Simulation summary

When an excess Li atom in non-crystalline Ti38B25N37 (optimized from starting points in the largest free-volume pockets, avg. over sites) is calculated with DFT (r2SCAN) (remark: a learned potential made the glass), the QTAIM charge of Li at the equilibrium position is 0.87 e, the Bader volume of Li at rest is 2.9 Å^3, the atomic magnetic moment of Li at a local energy minimum is 0 Bohr magnetons and the shortest interatomic distance from Li after relaxation is 1.99 angstrom.